Calculations on interstitial F in ZrSi2 (Cmcm) with RPBE (remark: not checked against measurements; a host atom left its site as it relaxed) yield a relative formation energy of F (most stable site = 0) under extreme Zr-rich conditions, at which a native defect forms at no energy cost of 1.84 eV, a relative formation energy of F (most stable site = 0) under extreme Si-rich conditions, at which a native defect forms at no energy cost of 1.33 eV and a ΔEf relative to the most stable F site (midpoint chemical potentials) of 1.10 eV.

Calculations on initially clean monoclinic HfO₂(1̄11) with 5.3 HCl per nm² adsorbed (surface unit cell of 1.31 nm²) with HSE06//r2SCAN+rVV10 (remark: a rebuilt layer, which a real surface needn't reach) yield a change in the vacuum level from the unmodified surface, with potentials aligned deep in the slab of 0.71 eV.